DFT results

When the band of the O-H stretch of weakly hydrogen-bonded OH bonded to Si (one mode per cell) at the reacting site before the step O-HfCl3* + H2 → O-HfHCl2* + HCl (earlier: HfCl4 binds at O-H and loses Cl as HCl) on α-cristobalite SiO2(101) with 4.9 single silanols per nm² (1.6 nm² cell) is calculated with r2SCAN+rVV10 (remark: not checked against measurements), the out-of-plane IR intensity per cell is 77 km/mol.

When the band of the Al-O stretch of OH bonded to Al (mixed with the motion of the slab's own bonds; bend of OH bonded to Al; the lower in wavenumber of 2 such; one mode per cell) at the reacting site before the step O-H* + HfCl4 → O-HfCl3* + HCl on a-Al₂O₃ with 7.2 surface OH sites per nm² (1.1 nm² surface cell) is calculated with rev-vdW-DF2 (remark: not checked against measurements; one small patch, and a learned potential made the glass; other bonds also changed, which the equation doesn't show; less sure, as it couples to atoms that were held), the out-of-plane IR intensity per cell is 0.6 km/mol.

When the band of the Si-N stretch of NH2 bonded to Hf and Si (mixed with the Si-N stretch of NH bonded to Hf and Si; symmetric Si-N stretch of N bonded to Hf and two Si; the higher in wavenumber of 2 such; 2 modes per cell) at the reacting site after the step N-H* + N-HfCl3* → (N)2HfCl2* + HCl (earlier: HfCl4 binds at N-H and loses Cl as HCl) on β-Si3N4(0001) with 6.0 NH2 and 6.0 NH per nm² (1.5 nm² cell) is calculated with GGA-PBEsol (remark: not checked against measurements; another conformer than in r2SCAN+rVV10; the product may have lower forms), the out-of-plane IR intensity per cell is 38 km/mol.

When the band of the symmetric Si-C stretch of CH3 bonded to Mo and Si (one mode per cell) at the reacting site before the step Cl* + SiMe3* → SiMe3Cl (earlier: SiMe3Cl dissociates at its bond to Cl) on clean Mo(110) (1.1 nm² surface cell) is calculated with GGA-PBEsol (remark: not checked against measurements), the out-of-plane IR intensity per cell is 2.8 km/mol.